Simulation summary

Crystal	Space group	Case	observed	Functional	Remark	Result
Th3Sc	Pm-3m	-	-	PET-MAD-S 1.6 (machine-learned potential)	-	transverse speed of sound in a polycrystal 1.409 km/s; elastic Debye temperature 154.0 K
Mg7V	Fm-3m	point defect Na_Mg (next to 12 Mg), doped with 14.3% sodium	-	WC	not the ground state	density of states within about 0.4 eV of the Fermi level 0.608 states/eV per atom; spin polarisation near the Fermi level -2.17 %; net spin moment of the cell 2.818 μB; largest spin moment on one atom 2.674 μB
WMoN2	Pmm2	point defect C_N (next to 2 Mo and 4 W), 1 in every 16 substituted	-	PBEsol	-	density of states within about 0.4 eV of the Fermi level 0.501 states/eV per atom
MnAu2	I4/mmm	-	ordered moment 3 μB (CaC2 type, for Mn)	PBEsol	-	density of states within about 0.2 eV of the Fermi level 0.312 states/eV per atom; mean Fermi velocity 8.156 10⁵ m/s; spin polarisation near the Fermi level 0.45 %; largest spin moment on one atom 3.713 μB